{"formula": "InCdTi10", "sg": "C2/m", "xc": "PBEsol+DMFT", "maximum PM-phase persistent d-shell moment [μ_B]": 0.596, "max. d-shell μ_inst [μ_B]": 1.771, "quasiparticle mass enhancement 1/Z": 1.362}
{"formula": "Al3Mn2Hf2", "sg": "P6/mmm", "xc": "PBEsol+DMFT", "remark": "not the ground state", "maximum PM-phase persistent d-shell moment [μ_B]": 3.054, "max. d-shell μ_inst [μ_B]": 3.361}
{"formula": "TaZrVN3", "sg": "P3", "xc": "PBEsol+DMFT", "maximum PM-phase persistent d-shell moment [μ_B]": 0.203, "max. d-shell μ_inst [μ_B]": 1.737, "quasiparticle mass enhancement 1/Z": 1.162}
{"formula": "PdYLiSi", "sg": "F-43m", "xc": "PBEsol+DMFT", "maximum PM-phase persistent d-shell moment [μ_B]": 0.000, "max. d-shell μ_inst [μ_B]": 0.778}
{"formula": "MoSi", "sg": "P4/nmm", "xc": "PBEsol+DMFT", "maximum PM-phase persistent d-shell moment [μ_B]": 0.111, "max. d-shell μ_inst [μ_B]": 1.719, "quasiparticle mass enhancement 1/Z": 1.083}
{"formula": "AgPdHf4", "sg": "Cmmm", "xc": "PBEsol+DMFT", "maximum PM-phase persistent d-shell moment [μ_B]": 0.009, "max. d-shell μ_inst [μ_B]": 0.760, "quasiparticle mass enhancement 1/Z": 1.003}
{"formula": "Pb2Mn", "sg": "I4/mcm", "case": "on the lattice of MnSn2", "xc": "PBEsol+DMFT", "maximum PM-phase persistent d-shell moment [μ_B]": 3.203, "max. d-shell μ_inst [μ_B]": 3.417}
{"formula": "NiZr3O", "sg": "Cmcm", "case": "+2% biaxial strain in the (001) plane", "xc": "PBEsol+DMFT", "maximum PM-phase persistent d-shell moment [μ_B]": 0.051, "max. d-shell μ_inst [μ_B]": 1.061, "quasiparticle mass enhancement 1/Z": 1.060}
{"formula": "CrHf2N3", "sg": "Immm", "case": "+0.75% biaxial strain in the (001) plane", "xc": "PBEsol+DMFT", "maximum PM-phase persistent d-shell moment [μ_B]": 2.447, "max. d-shell μ_inst [μ_B]": 2.856}
{"formula": "NiCaBa", "sg": "P21/m", "case": "-2% uniaxial strain along [100]", "xc": "PBEsol+DMFT", "maximum PM-phase persistent d-shell moment [μ_B]": 0.076, "max. d-shell μ_inst [μ_B]": 0.880, "quasiparticle mass enhancement 1/Z": 1.136}
{"formula": "CoRh5", "sg": "P4/mmm", "xc": "PBEsol+DMFT", "maximum PM-phase persistent d-shell moment [μ_B]": 0.896, "max. d-shell μ_inst [μ_B]": 1.726, "quasiparticle mass enhancement 1/Z": 1.625}
{"formula": "PdPtSc2", "sg": "Fm-3m", "xc": "PBEsol+DMFT", "maximum PM-phase persistent d-shell moment [μ_B]": 0.019, "max. d-shell μ_inst [μ_B]": 0.738, "quasiparticle mass enhancement 1/Z": 1.005}
{"formula": "Au4Nb", "sg": "I4/m", "case": "-0.8% uniaxial strain along [001]", "xc": "PBEsol+DMFT", "maximum PM-phase persistent d-shell moment [μ_B]": 0.499, "max. d-shell μ_inst [μ_B]": 1.848, "quasiparticle mass enhancement 1/Z": 1.261}
{"formula": "RuCr4", "sg": "I4/m", "xc": "PBEsol+DMFT", "maximum PM-phase persistent d-shell moment [μ_B]": 0.239, "max. d-shell μ_inst [μ_B]": 1.973, "quasiparticle mass enhancement 1/Z": 1.287}
{"formula": "RuLaBa2O6", "sg": "P-1", "xc": "PBEsol+DMFT", "remark": "not the ground state", "maximum PM-phase persistent d-shell moment [μ_B]": 2.384, "max. d-shell μ_inst [μ_B]": 2.698}
{"formula": "Nb4Ni4SiGe3", "sg": "I4mm", "case": "-0.75% uniaxial strain along [110]", "xc": "PBEsol+DMFT", "maximum PM-phase persistent d-shell moment [μ_B]": 0.131, "max. d-shell μ_inst [μ_B]": 1.731, "quasiparticle mass enhancement 1/Z": 1.266}
{"formula": "molybdenum diarsenide", "sg": "P-6m2", "xc": "PBEsol+DMFT", "maximum PM-phase persistent d-shell moment [μ_B]": 0.061, "max. d-shell μ_inst [μ_B]": 1.751}
{"formula": "AgCoZnGa", "sg": "F-43m", "xc": "PBEsol+DMFT", "maximum PM-phase persistent d-shell moment [μ_B]": 0.543, "max. d-shell μ_inst [μ_B]": 1.434, "quasiparticle mass enhancement 1/Z": 1.822}
{"formula": "stannite copper manganese tin selenide", "case": "+2% biaxial strain in the (001) plane, other dimensions held", "xc": "PBEsol+DMFT", "maximum PM-phase persistent d-shell moment [μ_B]": 4.527, "max. d-shell μ_inst [μ_B]": 4.568}
{"formula": "L21-AlNi2Ti", "xc": "PBEsol+DMFT", "maximum PM-phase persistent d-shell moment [μ_B]": 0.115, "max. d-shell μ_inst [μ_B]": 1.605, "quasiparticle mass enhancement 1/Z": 1.294}
{"formula": "Ni2Gd", "sg": "Fd-3m", "xc": "PBEsol+DMFT", "maximum PM-phase persistent d-shell moment [μ_B]": 0.055, "max. d-shell μ_inst [μ_B]": 1.024, "quasiparticle mass enhancement 1/Z": 1.248}
{"formula": "CuPt2Rh", "sg": "Pmmm", "case": "on the lattice of CoPt2Cu", "xc": "PBEsol+DMFT", "maximum PM-phase persistent d-shell moment [μ_B]": 0.211, "max. d-shell μ_inst [μ_B]": 1.253, "quasiparticle mass enhancement 1/Z": 1.113}
{"formula": "ordered W0.6Mo0.4C", "sg": "P-6m2", "xc": "PBEsol+DMFT", "maximum PM-phase persistent d-shell moment [μ_B]": 0.017, "max. d-shell μ_inst [μ_B]": 1.703, "quasiparticle mass enhancement 1/Z": 1.025}
{"formula": "Ag3Mo", "sg": "Pmmm", "xc": "PBEsol+DMFT", "maximum PM-phase persistent d-shell moment [μ_B]": 0.530, "max. d-shell μ_inst [μ_B]": 1.956, "quasiparticle mass enhancement 1/Z": 1.400}